Computed values

## 4H-carborundum, Al(Si)-Hᵢ, 4H polytype, charge -1, spin 1/2, on the quasi-cubic site of Si, about Cs symmetry, nucleus: C with 4 Si at 1.88 to 1.91 Å, 2.3 Å from the atom with the most spin
HSE06 results
remark: this charge is never the stable one
smallest-magnitude principal value of the ¹³C hyperfine tensor: 13.6 MHz
principal ¹³C hyperfine coupling constant of intermediate magnitude: 13.8 MHz
principal ¹³C hyperfine coupling constant of largest magnitude: 25.2 MHz
core polarisation term of the ¹³C isotropic HFCC: -3.06 MHz